First-principles data

| Crystal | Symmetry | Theory | Computed bandgap [eV] |
|---|---|---|---|
| SiGe7 | Amm2, #38 | r²SCAN | 0.0 |